Computed values

formula & system & functional & remark & net Bader charge on the molecule [e] & molecular bond length d [Å] & Δr$_{max}$ of the host atoms [Å] & ΔE$_{strain}$ of the amorphous host [eV] \\
\hline
amorphous SiO2 & one CO molecule, at one cell's lowest site, centred 3.2 Å from the nearest atom of the undisturbed glass, closest contact C to O 3.10 Å, at rest & r²SCAN+rVV10 & a learned potential made the glass & 0.00 & 1.137 & 0.05 & 0.00 \\